DFT results

LaAgOS (P3m1, no. 156), +0.8% biaxial strain in the (0001) plane
functional: PET-OMat-S (machine-learned potential)
remark: without LO-TO splitting
maximum zone-center phonon frequency (no LO-TO splitting): 255 cm⁻¹